Calculated properties

[r²SCAN molecular dynamics] monolayer of MoS2, then modified (S replaced by 2 O: 2.9 per nm²), recoil ejection of S from the surface, outward normal impulse on the sulfur atom, bound to the surface via 4 molybdenum neighbors and recessed 2.17 Å from the highest atom, recoil energy 7.75 eV, one trajectory in a 1.40 nm² cell at 0 K: kinetic energy of S along the surface normal at t = 8.1 fs = 6.43 eV, kinetic energy of S along the surface normal at t = 17.57 fs = 4.06 eV, kinetic energy of S along the surface normal at t = 27.66 fs = 2.44 eV, kinetic energy of S along the surface normal at t = 43.21 fs = 1.58 eV, kinetic energy of S along the surface normal at t = 61.12 fs = 1.07 eV, kinetic energy of S along the surface normal at t = 82.12 fs = 0.82 eV